First-principles data

## Ru(0001) with 1 ML of H in fcc sites, surface Ru atom (bonded to 2 H and 9 Ru, and to S of the adsorbate; 0.1 Å above the adsorbate-free surface's top heavy atom; one of 2 alike) beside intact adsorbed SO2, surface concentration Γ = 0.99 nm⁻²
r²SCAN ΔSCF on r²SCAN+rVV10 geometries results
remark: a bond of the surface opens
core-level Ru 3d5/2 binding energy (from the Fermi level, calibrated to one measured line): 279.80 eV
core-level Ru 3d5/2 binding-energy shift (relative to the substrate's own line): -0.19 eV
initial-state part of the Ru 3d5/2 shift (relative to the substrate's own line): -0.25 eV
final-state (screening) part of the Ru 3d5/2 shift (relative to the substrate's own line): 0.06 eV